Calculated properties

With band alignment in G0W0 (on r2SCAN's bands), we obtain for the (010) surface of Zn2SnO4 (Pbam) a G₀W₀ ionisation potential (IP) of 7.92 eV and a depth of the G0W0 conduction band minimum below the vacuum level at the most stable surface of 4.42 eV. In experiments on Zn2SnO4 (Fd-3m), the ionisation energy is 7.94 eV and the electron affinity is 4.33 eV. Calculations on the zincblende magnesium sulfide (110) surface with band alignment in G0W0 (on r2SCAN's bands) yield a G₀W₀ ionisation potential (IP) of 8.18 eV, a G0W0 electron affinity of 2.57 eV, a G0W0 hole injection barrier from rutile TiO2 of 0.00 eV, a G0W0 quasiparticle barrier height min(Φ_e, Φ_h) from TiO2 (rutile) of 0.00 eV and a G0W0 electron injection barrier from rutile TiO2 at the most stable face of 2.22 eV. With band alignment in G0W0 (on r2SCAN's bands), we obtain for the (001) surface of SmCrO4Cl (C2/m) (remark: 4f levels left out) a G₀W₀ ionisation potential (IP) of 9.28 eV. Calculations on the orthorhombic Cs2Ag2ZrTe4 (010) surface (No. 21) with band alignment in G0W0 (on r2SCAN's bands) yield a G₀W₀ ionisation potential (IP) of 3.25 eV and a G0W0 electron affinity of 0.84 eV. With band alignment in G0W0 (on r2SCAN's bands), we obtain for the wurtzite-derived beryllium silicon nitride (010) surface (atoms: as cut) a G₀W₀ ionisation potential (IP) of 7.86 eV and a G0W0 electron affinity of 0.46 eV. With band alignment in G0W0 (on r2SCAN's bands), we obtain for the tetragonal Mg4TeSe2S (100) surface (No. 115) a G₀W₀ ionisation potential (IP) of 7.02 eV and a depth of the G0W0 conduction band minimum below the vacuum level at the most stable surface of 3.28 eV. With band alignment in G0W0 (on r2SCAN's bands), we obtain for the (100) surface of LuOI (P4/nmm) a G₀W₀ ionisation potential (IP) of 6.90 eV and a G0W0 electron affinity of 1.78 eV. Calculations on the (100) surface of Na3AsS3 (P213) with band alignment in G0W0 (on r2SCAN's bands) (remark: about 0.6 eV more on a face of like energy) yield a G₀W₀ ionisation potential (IP) of 6.02 eV, a G0W0 electron affinity of 1.72 eV, an OER overpotential χ(O₂) supplied by the G₀W₀ valence band edge at pH 7 of 0.76 eV and a lesser of the water reduction and oxidation margins at pH 7 from G_0W_0 band edges of the most stable face of 0.76 eV. Calculations on the monoclinic In3AsTe3 (010) surface (No. 8) with band alignment in G0W0 (on r2SCAN's bands) yield a G₀W₀ ionisation potential (IP) of 5.49 eV and a G0W0 electron affinity of 5.04 eV. Calculations on the (111) surface of SrAl4O7 (C2/c) with band alignment in G0W0 (on r2SCAN's bands) (remark: about 1.5 eV more on a face of like energy) yield a G₀W₀ ionisation potential (IP) of 8.05 eV and a depth of the G0W0 conduction band minimum below the vacuum level at the most stable surface of 1.05 eV. With band alignment in G0W0 (on r2SCAN's bands), we obtain for the cristobalite-type boron arsenate (100) surface a G₀W₀ ionisation potential (IP) of 12.19 eV and a depth of the G0W0 conduction band minimum below the vacuum level at the most stable surface of 3.89 eV. With G₀W₀@r2SCAN, with the vacuum from r2SCAN, we obtain for the (10-10) surface of wurtzite CdSe (P63mc) a G₀W₀ ionisation potential (IP) of 6.84 eV and a G0W0 electron affinity of 5.07 eV. In experiments on CdSe (hexagonal, P63mc), the electron affinity is 4.95 eV. In experiments on CdSe (wurtzite, P63mc), the ionisation energy is 6.62 eV (photothreshold). With band alignment in G0W0 (on r2SCAN's bands), we obtain for the (100) surface of orthorhombic LaInO3 (Pnma) (remark: about 0.4 eV less on a face of like energy) a G₀W₀ ionisation potential (IP) of 7.20 eV, a G0W0 electron affinity of 2.43 eV and an OER overpotential χ(O₂) supplied by the G₀W₀ valence band edge at pH 7 of 1.94 eV. With band alignment in G0W0 (on r2SCAN's bands), we obtain for the (100) surface of Bi2Sn2S5 (Pnma) a G₀W₀ ionisation potential (IP) of 5.77 eV and a depth of the G0W0 conduction band minimum below the vacuum level at the most stable surface of 4.38 eV. Calculations on the tetragonal In2GeTe (110) surface (No. 122) with band alignment in G0W0 (on r2SCAN's bands) yield a G₀W₀ ionisation potential (IP) of 5.31 eV, a G0W0 electron affinity of 4.87 eV, a conduction-band margin for H₂ generation at pH 7 from one-shot GW of -0.84 eV, an OER overpotential χ(O₂) supplied by the G₀W₀ valence band edge at pH 7 of 0.05 eV and a lesser of the water reduction and oxidation margins at pH 7 from G_0W_0 band edges of the most stable face of -0.84 eV. With G₀W₀@r2SCAN, with the vacuum from r2SCAN, we obtain for the cubic lead hafnate (100) surface a G₀W₀ ionisation potential (IP) of 6.29 eV and a G0W0 electron affinity of 2.57 eV.